| crystal | space group | system | functional | remark | N_p↑ − N_p↓ in the atom's PAW sphere [electrons] |
|---|---|---|---|---|---|
| polar orthorhombic hafnium(IV) oxide | Pca21, orthorhombic | Ti on the Hf site paired with C on the O site (Ti_{Hf}–C_{O}), charge -1, spin 1/2, on the O site with 3 Hf at a mean 2.10 Å, about C1 symmetry, nucleus: O with 3 Hf at 2.04 to 2.13 Å, 2.92 Å from the atom with the most spin | hybrid DFT (HSE06) | this charge is never the stable one; the electron may be partly the host's own | 0.011 |